Formula; Symmetry; Method; Remark; Result
Fe2La5O12; C2; r²SCAN+U; -; "maximum local magnetic moment 3.29 Bohr magnetons; saturation magnetization 0.29 T; energy gain of the FM state over the most stable alternative spin configuration 1 meV per magnetic atom"
As2Se2S; P1; HSE06+D3; -; net magnetic moment μ 0.00 μ_B/atom
BNbV; Cmcm; DFT (r2SCAN); -; "mass density 7.01 g/cc; E_hull (compound itself excluded from the hull) 111 meV/atom; cohesive energy per atom 6.31 eV/atom; density of states at the Fermi level 0.64 per eV per atom"
ClSr; Fm-3m; DFT (PBE); -; ΔHf -1.57 eV/atom
CoO6TiY2; P21/c; r²SCAN+U; -; ΔHf -3.25 eV/atom
ordered Rb0.5Na0.5O; Pmmn; DFT (r2SCAN); -; first-stage gravimetric O2 release capacity 5.7 %
GeH4; I41/amd; r²SCAN+rVV10; -; volume 8.5 Å3/atom
GaMgSc; F-43m; DFT (r2SCAN); -; "mass density 3.45 g/cc; E_hull (compound itself excluded from the hull) 127 meV/atom; cohesive energy per atom 3.21 eV/atom"
BaH6La2; I4/mmm; DFT (r2SCAN); -; volume 16.7 Å3/atom
K2Eu2OTe2; I4/mmm; r²SCAN+rVV10; the magnetic order is undecided; "maximum local magnetic moment 6.69 Bohr magnetons; saturation magnetization 0.76 T; spin polarization ratio at the Fermi energy (absolute value) 100 %; energy gain of the FM state over the most stable alternative spin configuration 0.0 meV per magnetic atom"
SrCr2O4; P21/m; r²SCAN+rVV10; -; "maximum local magnetic moment 2.37 Bohr magnetons; saturation magnetization 0.00 T; energy gain of the FM state over the most stable alternative spin configuration -50 meV per magnetic atom"
AsCs2FeO5; Ama2; r²SCAN+U; -; "mass density 4.08 g/cc; E_hull (compound itself excluded from the hull) 7 meV/atom"